[r2SCAN] orthorhombic Cu1 Ga1 Y2 in Amm2, no. 38: total magnetic moment per atom = 0.1 Bohr magnetons per atom
[r2SCAN] CaLuRu2B4 in P21/m: B p partial density of states at the Fermi level = 0.161 per eV per atom of any kind
[HSE06] PbHfF6 in R-3m: ΔH_f = -3.3 eV per atom
[r2SCAN] hexagonal Be1 Ni3 Si2 Ti3 in P6̄2m, no. 189: ΔH_f = -0.7 eV per atom
[PBE] cubic Ag2 Gd1 Mg1 in Fm3̄m, no. 225: cell volume per atom = 22 A^3/atom
[r²SCAN+rVV10] CsPbCo2O6 in P312: volumetric mass density = 5.61 g/cm³, ΔE vs. competing phases = 100 meV/atom, E_coh = 4.35 eV per atom
[r2SCAN] ZnMn2F6 in Pbcn: total magnetic moment per atom = 0.0 Bohr magnetons per atom
[r2SCAN] (110) cubic Mo3 V1 surface in Fm3̄m, no. 225: work function Φ = 4.6 eV